| Formula | System | Functional | Remark | Piezoelectric constant e33 [C/m²] | Piezoelectric constant e31 [C/m²] | Piezoelectric constant e32 [C/m²] | Piezoelectric constant e15 [C/m²] | Piezoelectric constant e24 [C/m²] |
|---|---|---|---|---|---|---|---|---|
| polar orthorhombic (Pca21) HfO2 with Y on 12.5% of the cation sites and compensating vacancies on 3.12% of the O sites | stress-free, one quasi-random Hf28Y4O62 cell, single domain, axis 1 the long one and 3 along the polarization as counted from fluorite | PBEsol | not checked against measurements | -0.61 | 0.07 | -0.98 | 0.27 | 0.70 |